DFT results

Formula & Space group & System & Method & Remark & Result \\
\hline
quartz (SiO$_2$) & P3$_2$21 & silicon vacancy, μ$_{tot}$(q = -1) = 1 μB, μ$_{tot}$(q = -2) = 0 μB, q = -1 in a metastable atomic configuration & r2SCAN meta-GGA & one charge is never the lowest (negative U); from an extrapolated curve; such barriers missed their lab check, and real ones can be far lower & hole capture barrier E$_b$ (classical, CCD, initial charge state q = -2) 1.55 eV \\
the gas-phase reaction AsH2(vinyl) → AsH3 + C2H2 & - & - & r²SCAN-D4//PBE0-D3(BJ) & not checked against measurements & ΔH^‡(298 K), single step 347.6 kJ/mol \\